Computed values

compound  symmetry  case  functional  remark  result
elementary step *EtCp + *O → *cyclo[C(CHCH3)CHCHCHCH] + *OH over Ir(211)  -  -  harmonic transition-state theory on rev-vdW-DF2  this method missed its lab check on barriers  log10(k_f/s⁻¹) at 200 °C, per site at unit coverages -3.1; log10(k_f/s⁻¹) at 300 °C, per site at unit coverages -0.3; log10(k_f/s⁻¹) at 400 °C, per site at unit coverages 1.7; 300 °C reverse rate constant per site at unit coverages, log10(k/s⁻¹) -2.4
α-Al2O3  R-3c  interstitial O, net spin 0 μB at charge 0 and 1 μB at charge -1  HSE06 hybrid DFT  one charge is never the lowest (negative U); from an extrapolated curve; such barriers missed their lab check, and real ones can be far lower  classical electron-capture energy barrier from the crossing of the configuration-coordinate curves, initial charge 0 0.07 eV; Marcus barrier for conduction-band electron capture by the 0 charge state 0.01 eV; hole capture barrier from Marcus theory (initial charge state -1) 0.04 eV
O-deficient, Al-doped monoclinic HfO2 (P21/c), 12.5% of cation sites holding Al and 3.12% of O sites empty for charge neutrality  -  stress-free, Hf28Al4O62 SQS supercell, one configuration  r2SCAN meta-GGA  not checked against measurements; a more distorted form of the stress-free polar phase is lower  ΔE vs. Pca2_1 -59.0 meV per formula unit
gaseous SiCl(OMe)2⁻  -  singlet, anion of: chlorodimethoxosilicon  ωB97X-D3(BJ)  -  Si-Cl internuclear distance 2.327 Å; min. Si-O distance (centre to ligand) 1.694 Å; largest Si–O separation between centre and ligand 1.721 Å; smallest angle subtended at silicon by its chlorine and oxygen neighbours 95 deg; maximum Cl–Si–O valence angle 98 deg; ∠O–Si–O 98 deg
gas-phase protolysis Co(acac)2 + HCl → Co(acac)Cl + Hacac  -  Hacac: acetylacetone (enol), acac: acetylacetonate  ωB97X-D3(BJ)  -  298 K reaction entropy at 1 bar 51.0 J/(mol K); zero-point energy difference (products minus reactants) 11.8 kJ mol⁻¹
gaseous MoCp2⁺  -  quartet, cation of: bis(cyclopentadienyl)molybdenum  r2SCAN-D4//ωB97X-D3(BJ)  the doublet is spin-contaminated, so the true gap may differ much  electronic energy difference E(doublet) − E(quartet) 0.49 eV
surface reaction IrH(PF3)3_ads → Ir(PF3)3_ads + H_ads on IrAl(110), Al/Ir termination  -  -  rev-vdW-DF2  this method missed its lab check  forward barrier E_a,fwd, referenced to the adsorbed reactant 0.04 eV
gas-phase reaction LiEt → Li + Et  -  -  a collision-limit estimate on CCSD(T)//PBE0-D3(BJ)  not checked against measurements  maximum possible log10 k∞ at 200 °C, k∞ in s⁻¹ -2.0; maximum possible log10 k∞ at 300 °C, k∞ in s⁻¹ 1.2; maximum possible log10 k∞ at 400 °C, k∞ in s⁻¹ 3.4
freestanding (011)-oriented ZrO2 thin film 8 cation layers thick, cut from the ferroelectric orthorhombic Pca2_1 phase  -  polar axis along c, N substituted for O on the positive face and F for O on the negative face, 1 of each per 38 Å² cell  one-shot HSE06 on r2SCAN+rVV10 orbitals and geometries  not checked against measurements; the k-mesh can miss a band edge  electron affinity χ of the positively poled surface, referenced to the bulk conduction band minimum 1.57 eV; electron affinity of the P− face measured from the bulk E_C 1.59 eV
gas-phase reaction AlCl2(NHiPr) → AlCl2(NH2) + propene  -  -  transition-state theory on CCSD(T)//PBE0-D3(BJ)  not checked against measurements  log10 of the high-pressure-limit rate constant in s⁻¹ at 200 °C -22.2; log10 of the high-pressure-limit rate constant in s⁻¹ at 300 °C -15.9; log10 of the high-pressure-limit rate constant in s⁻¹ at 400 °C -11.5
wurtzite aluminum nitride  -  point defect C_N, charge 0, 1 unpaired e⁻, defect conc. 1E20/cm³  HSE06 (partly with r2SCAN force constants) + T-matrix and Boltzmann transport  the same calculation in r2SCAN missed its lab check; leaves out scattering by the defect's spin or reorientation; from a small supercell, whose images affect the defect strongly  mean defect-induced phonon scattering rate at 2 THz 2.9 ns⁻¹; mean defect-induced phonon scattering rate at 3 THz 18 ns⁻¹; mean defect-induced phonon scattering rate at 4 THz 67 ns⁻¹; mean defect-induced phonon scattering rate at 6 THz 130 ns⁻¹; mean defect-induced phonon scattering rate at 8 THz 73 ns⁻¹; mean defect-induced phonon scattering rate at 12 THz 49 ns⁻¹
amorphous InGaZnO4  -  O atom (bonded to 1 In and 2 Ga; 3.70 Å from the defect) at an O vacancy holding one H (charge +1; as H on metal; the missing O was bonded to 1 In, 2 Ga and 1 Zn; nearest metals Ga at 1.9 Å, Zn at 2.1 Å, In at 2.3 Å, Ga at 2.5 Å and Ga at 2.9 Å)  r2SCAN meta-GGA  not checked against measurements; a learned potential made the glass; without the cell's charged background, about 0.2 eV higher per unit of positive charge; with the core hole its sign may differ  initial-state O 1s core-level binding energy shift relative to the O average in the defect-free film 0.55 eV; initial-state contribution to the O 1s binding energy shift, referenced to the same atom with no defect present 0.03 eV